Calculated properties

With GGA-PBEsol, we obtain for NbMo7 [I4/mmm] a lowest zone-centre optic mode frequency (negative when imaginary) of 147.2 cm-1, a phonon-limited basal-plane resistivity at 300 K of 5.220 μΩ-cm, a 300 K lattice-scattering resistivity along c of 5.427 μΩ-cm, a λep of 0.340 and an electronic MFP λe (T = 300 K) of 14.39 nm.

Calculations on Y2PtGe [Amm2] with r²SCAN yield a lowest zone-centre optic mode frequency (negative when imaginary) of 84.71 cm-1.

Calculations on RhP [P6_3/mmc] with r²SCAN yield a lowest zone-centre optic mode frequency (negative when imaginary) of 33.83 cm-1.

Calculations on NaCl-type InTe (uniaxial [111] strain of -1%) with HISS yield a lowest zone-centre optic mode frequency (negative when imaginary) of 74.60 cm-1.

Calculations on Mg2SeTe [R-3m] with LDA yield a lowest zone-centre optic mode frequency (negative when imaginary) of 80.31 cm-1.

With GGA-PBEsol, we obtain for HfZrMoAu [F-43m] a lowest zone-centre optic mode frequency (negative when imaginary) of 121.1 cm-1, a λep of 0.409 and an electronic MFP λe (T = 300 K) of 5.232 nm.

With SevenNet-l3i5 (machine-learned potential), we obtain for Nb3Ru4Cu [I4/mmm] (biaxial ε∥ = -3.6%, (001) plane) a lowest zone-centre optic mode frequency (negative when imaginary) of 56.08 cm-1.

With PET-OMAD-S (machine-learned potential), we obtain for Mg3BN3 [P6_3/m] a lowest zone-centre optic mode frequency (negative when imaginary) of 229.4 cm-1, a directionally averaged lattice thermal conductivity κL at 300 K of 13.90 W/mK, an in-plane (⊥ c) lattice thermal conductivity at 300 K of 12.81 W/mK, a c-axis lattice thermal conductivity at 300 K of 16.08 W/mK and an average lattice thermal conductivity of the isotopically pure crystal at 300 K of 14.30 W/mK.

Calculations on Zr2AuZn [I4/mmm] with PET-OMat-S (machine-learned potential) yield a lowest zone-centre optic mode frequency (negative when imaginary) of 87.98 cm-1.

With r²SCAN, we obtain for Sn5SSe3Te [R3m] (on the lattice of Ge5SSe3Te) a lowest zone-centre optic mode frequency (negative when imaginary) of 47.51 cm-1.

With PBEsol0, we obtain for Ni2GeO4 [Fd-3m] a lowest zone-centre optic mode frequency (negative when imaginary) of 174.0 cm-1.

Calculations on Hg4S2SeTe [I-4] with GGA-PBEsol (remark: metallic, and in good metals electrons carry most of the heat; the lattice part leaves out scattering by electrons, so may be too high) yield a lowest zone-centre optic mode frequency (negative when imaginary) of 20.41 cm-1, a directionally averaged lattice thermal conductivity κL at 300 K of 0.705 W/mK, an in-plane (⊥ c) lattice thermal conductivity at 300 K of 0.735 W/mK, a c-axis lattice thermal conductivity at 300 K of 0.644 W/mK and an average lattice thermal conductivity of the isotopically pure crystal at 300 K of 0.705 W/mK.

With GGA-PBEsol, we obtain for Ca3Fe2PbO9 [P-3m1] a lowest zone-centre optic mode frequency (negative when imaginary) of -187.3 cm-1.

Calculations on Ag2Ga3 [P-3m1] with r²SCAN yield a lowest zone-centre optic mode frequency (negative when imaginary) of 39.96 cm-1.

With r2SCAN+D3(BJ), we obtain for Ba2InO3Cl [P4/nmm] a lowest zone-centre optic mode frequency (negative when imaginary) of 40.57 cm-1, an average high-frequency dielectric constant of 3.834, a long-wavelength index of refraction (isotropic average) of 1.958 and a signed birefringence (nε − nω) of -0.015.

With PET-OMat-S (machine-learned potential), we obtain for IrNiCu2 [Pmm2] a lowest zone-centre optic mode frequency (negative when imaginary) of 103.3 cm-1.